Within LDA, Sr₅N₂S₂ in C2/m is found to have an E_form of -1.64 eV per atom.
Within AM05, Sn₃CuAg₂ in R3̄c (remark: doubtful: it includes the strain energy of another functional's geometry) is found to have an E_form of 0.02 eV per atom.
Within optB88-vdW, Cu₄ZnCoPb₂Se₈ in Amm2 (remark: doubtful: it includes the strain energy of another functional's geometry) is found to have an E_form of -0.26 eV per atom.
Within rVV10, a sheet of BaBi2O4 in R-3m (1 layer) is found to have an E_form of -1.75 eV per atom.
Hg5SeTe4 in Cm was studied in PBEsol+D3 (remark: doubtful: it includes the strain energy of another functional's geometry), where its E_form equals -0.03 eV per atom.
TiPtO₄ in I4₁md was studied in MACE-MPA-0+D3(BJ) (machine-learned potential), where its E_form equals -1.91 eV per atom.
Within GAM, Hf₃TiIn in Cmcm (remark: doubtful: it includes the strain energy of another functional's geometry) is found to have an E_form of -0.03 eV per atom.
W₅As₄ in I4/m was studied in r2SCAN, where its E_form equals -0.05 eV per atom.
Mn2Ni12AlCd in I4/mmm was studied in MACE-MPA-0 (machine-learned potential), where its E_form equals -0.13 eV per atom.
Within vdW-DF3-opt2, GaAl₄AsSb₄ in Imm2 (remark: doubtful: it includes the strain energy of another functional's geometry) is found to have an E_form of -0.21 eV per atom.
Within PBEsol, Ti3Mo in Imma is found to have an E_form of 0.00 eV per atom.
Within BLYP, Y₃AgAl₃Ge₂ in P6̄2m (remark: doubtful: it includes the strain energy of another functional's geometry) is found to have an E_form of -0.58 eV per atom.
MgCd₂SSe₂ in Immm was studied in BLYP (remark: doubtful: it includes the strain energy of another functional's geometry), where its E_form equals -0.78 eV per atom.
Within r2SCAN, Sr₂Bi₃ in Immm is found to have an E_form of -0.83 eV per atom.
Mg2CdZn5O8 in Pm was studied in r2SCAN, where its E_form equals -1.89 eV per atom.
Sc₇Rh₂Se₂ in Imm2 was studied in r2SCAN+SOC (remark: doubtful: it includes the strain energy of another functional's geometry), where its E_form equals -1.11 eV per atom.
LiCuAlGaSe₄ in I4̄ was studied in PBEsol+D3, where its E_form equals -0.74 eV per atom.
Within MACE-MPA-0 (machine-learned potential), FeCoB in Ima2 is found to have an E_form of -0.30 eV per atom.
A sheet of La2SeSTe4 in Amm2 (1 layer) was studied in HSE06+D3(BJ) (remark: doubtful: it includes the strain energy of another functional's geometry), where its E_form equals -1.38 eV per atom.
NiAuSnSb in P3m1 was studied in LDA (remark: doubtful: it includes the strain energy of another functional's geometry), where its E_form equals -0.12 eV per atom.
Within PBEsol, Ba₂In₅AlGa₂ in P4̄m2 is found to have an E_form of -0.39 eV per atom.
Within rVV10, W₂Pt₄Ni₃ in C2/m (remark: doubtful: it includes the strain energy of another functional's geometry) is found to have an E_form of -0.20 eV per atom.
Within r2SCAN, BeCu3S4 in P-43m is found to have an E_form of -0.50 eV per atom.
Within GAM, AgCu₄ in I4/mmm (remark: doubtful: it includes the strain energy of another functional's geometry) is found to have an E_form of 0.11 eV per atom.
Pd₂Al in Pnma was studied in r2SCAN, where its E_form equals -0.83 eV per atom.
Within r2SCAN+rVV10, H3CdSI3 in P1 (remark: doubtful: it includes the strain energy of another functional's geometry) is found to have an E_form of -0.47 eV per atom.
Within HSE06, Mn₃Ga₂Al₂ in C2/m (remark: doubtful: it includes the strain energy of another functional's geometry) is found to have an E_form of -0.01 eV per atom.
Cu3Ag6Pd3Sn4 in Cm was studied in GAM (remark: doubtful: it includes the strain energy of another functional's geometry), where its E_form equals -0.17 eV per atom.
Hf₂Zn₃ in Cmcm was studied in PBEsol, where its E_form equals -0.22 eV per atom.
TiSn₂S₂Se₄ in C2/m was studied in r2SCAN+D3(BJ), where its E_form equals -0.72 eV per atom.
TaVCrC₂ in R3m was studied in HSE06 (remark: doubtful: it includes the strain energy of another functional's geometry), where its E_form equals -0.20 eV per atom.
Mg₆SiGe₃ in Amm2 was studied in PET-OMAD-S (machine-learned potential), where its E_form equals -0.14 eV per atom.